HSE06 gives hexagonal lanthanum oxide (space group P3̄m1) a magnetic moment of 0.00 Bohr magnetons per atom.
r2SCAN+U (on a learned potential's structures, which DFT didn't relax again where its forces were small, with any size correction from that potential's own relaxations) predicts that ZnNi₄O₅ (space group C2/m) (remark: here with no correction for the supercell's size) has an E_m(V_O) along the lowest-barrier path of 2.12 eV.
r2SCAN predicts that La₃O₃Se (space group R3̄) has a shear modulus G of 43 GPa and an E of 111 GPa.
r2SCAN gives a (111)-oriented CaLaAuSi₃ surface (space group Fmmm) a work function φ of 3.50 eV.
HSE06 predicts that SrLaFeO₄ (space group I4mm) has a mean atomic volume of 13.5 Å³ per atom.
PBEsol predicts that a (012)-oriented W₂Si surface (space group Fddd) has a work function φ of 4.58 eV.
r2SCAN predicts that the (010) surface of Cs2ZrAs2 (space group Ibam) has a specific surface energy of 0.17 J/m^2.
PBEsol gives a (100)-oriented Ti₃SbH surface (space group Pm3̄m) a specific surface energy of 1.60 J/m^2.
r2SCAN+rVV10, for its lowest face gives CaLa₃Te₄ (space group Cmmm) an E_surf of 0.55 J/m^2 and a work function Φ of 2.89 eV.
r2SCAN+rVV10 predicts that Al₄SnBi₂Te (space group I4̄2m) has an incompressibility of 47 GPa.
r2SCAN predicts that CeGa₂ (space group P6/mmm) has an elongation of the Wulff polyhedron of 1, a flatness of the Wulff polyhedron of 1.05, an average surface energy γ_avg of the Wulff particle of 1.05 J/m^2, a formation energy of a 5-nanometer particle of -0.527 eV/atom and an equilibrium crystal shape (ECS) sphericity Ψ of 0.91.
r2SCAN+U predicts that CaCu3O4 (space group Pm-3n) has a density ρ of 5.71 g/cm3 and an energy relative to competing phases of -10 meV per atom.
r2SCAN gives Cu₃Pb (space group P6₃/mmc) an incompressibility of 87 GPa.
r2SCAN predicts that a (332)-oriented Th₂Al surface (space group I4/mcm) has a work function φ of 3.46 eV.
r2SCAN gives Ba2Cu2ZrS5 (space group C2/m) an elongation of the Wulff polyhedron of 1.73, a flatness of the Wulff polyhedron of 1.14, an area fraction of the dominant facet family in the Wulff shape of 53 %, an average surface energy γ_avg of the Wulff particle of 0.41 J/m^2, a formation energy of a 5-nanometer particle of -1.599 eV/atom and an equilibrium crystal shape (ECS) sphericity Ψ of 0.82.
r2SCAN predicts that AgMg₂AlS₄ (space group I4̄2m) has a self-trapped hole level depth of 0.47 eV and a self-trapping energy E_ST of a hole of 0.16 eV.
r2SCAN+rVV10 gives RaCu (space group P63/mmc) an E_f of 0.05 eV/atom.
r2SCAN gives K₅BaNbAs₄ (space group Cc) an E_f of -0.82 eV/atom.
DD-r2SCANH with spin-orbit coupling predicts that NbO(PO4) (space group P4/n) has a theoretical band gap E_g of 6.18 eV.
r2SCAN gives a (101̄7)-oriented Ti₅CN₄ surface (space group R3̄m) a specific surface energy of 1.94 J/m^2.
PBEsol gives Ta₁₆C₈SbAs₇ (space group P6̄m2) a mean atomic volume of 14.1 Å³ per atom.
r2SCAN+rVV10 gives V_O× in Gd₂BiO₂ (space group I4/mmm) a total magnetic moment change ΔM upon vacancy formation of 0.00 Bohr magnetons.
the study of a defect in DD-RSH-CAM (with r2SCAN's lattice and size correction) predicts that Sr vacancy in Ba3Sr4O7 (space group Immm) has a DD-RSH-CAM acceptor ionisation energy of the defect, measured from the valence band edge of 1.41 eV and a distance of the deepest charge transition level from the closer band edge, calculated with DD-RSH-CAM of 1.70 eV.
r2SCAN+rVV10 gives InSbS (space group C2/m) an incompressibility of 20 GPa.